A neutral Se-on-Br antisite in AuSe6Br2 [P-1] (27-atom cell, from the pure elements) was studied in rVV10, where its defect formation energy equals 0.96 eV.
A neutral Xe interstitial in CsSrBr3 [R-3] (30-atom cell, from the pure elements) was studied in MACE-MPA-0 (machine-learned potential), where its defect formation energy equals 0.10 eV.